Computed values

β-Au2Al
functional: r²SCAN
lowest energy change on exchanging the positions of two dissimilar atoms: 0.88 eV

Sc5Si3 (P6_3/mcm)
functional: r²SCAN
remark: another defect is cheaper
lowest energy change on exchanging the positions of two dissimilar atoms: 4.72 eV

Ga8As7N (F-43m)
functional: r²SCAN
lowest energy change on exchanging the positions of two dissimilar atoms: 2.10 eV

NbGe (Immm)
functional: r²SCAN
lowest energy change on exchanging the positions of two dissimilar atoms: 4.03 eV

tetragonal YSi2
functional: r²SCAN
lowest energy change on exchanging the positions of two dissimilar atoms: 4.32 eV

ZrPdSn (Pnma)
functional: r²SCAN
lowest energy change on exchanging the positions of two dissimilar atoms: 2.37 eV

PdGe (P4/nmm)
functional: r²SCAN
lowest energy change on exchanging the positions of two dissimilar atoms: 1.60 eV

monoclinic Y2MoO6
functional: r²SCAN
lowest energy change on exchanging the positions of two dissimilar atoms: 2.51 eV

Sr3ZnSn2 (Pnma)
functional: r²SCAN
lowest energy change on exchanging the positions of two dissimilar atoms: 0.94 eV

TlAgHgSe3 (Cm)
functional: r²SCAN+rVV10
lowest energy change on exchanging the positions of two dissimilar atoms: 0.04 eV

Pr2PdBi4 (P-4m2)
functional: r²SCAN+rVV10
remark: another defect is cheaper
lowest energy change on exchanging the positions of two dissimilar atoms: 1.87 eV

Fe2Zn (P-3m1)
functional: r²SCAN
lowest energy change on exchanging the positions of two dissimilar atoms: -0.18 eV

VFeB (Pnma), elements: metals
functional: r²SCAN
lowest energy change on exchanging the positions of two dissimilar atoms: 1.33 eV

Y5Tl2Te2 (Cmce)
functional: r²SCAN+rVV10
lowest energy change on exchanging the positions of two dissimilar atoms: 0.79 eV

Ag2GaAlO4 (P-3m1)
functional: r²SCAN
lowest energy change on exchanging the positions of two dissimilar atoms: -0.10 eV

Fe5Si (P-3m1)
functional: r²SCAN
lowest energy change on exchanging the positions of two dissimilar atoms: 0.04 eV

CaAg6Si2 (P4/mmm), elements: metals
functional: GGA-PBEsol
lowest energy change on exchanging the positions of two dissimilar atoms: 0.85 eV

Ag2HgGeS4 (Pc)
functional: HSE
lowest energy change on exchanging the positions of two dissimilar atoms: 0.21 eV

α-ZrSi (Pnma)
functional: r²SCAN
lowest energy change on exchanging the positions of two dissimilar atoms: 5.68 eV

Ho3Cu3Sb4 (I-43d)
functional: r²SCAN
remark: another defect is cheaper
lowest energy change on exchanging the positions of two dissimilar atoms: 5.00 eV

Ni8Ge (I4/mmm)
functional: r²SCAN
lowest energy change on exchanging the positions of two dissimilar atoms: 0.00 eV

ScCu (Pnma)
functional: r²SCAN
lowest energy change on exchanging the positions of two dissimilar atoms: 1.41 eV

Cu2HgSnSe2S2 (C2)
functional: r²SCAN
lowest energy change on exchanging the positions of two dissimilar atoms: 0.18 eV

Lu2Co12P7 (P-6)
functional: r²SCAN
remark: another defect is cheaper
lowest energy change on exchanging the positions of two dissimilar atoms: 3.22 eV